Computed values

Compound	Space group	System	Method	Remark	Critical engineering strain εc at peak tensile stress [%]
S2 Sn1	No. 164	1T, uniaxial stress, tensile along [0001], other stress components fully relaxed	r²SCAN+rVV10	not checked against measurements	11.2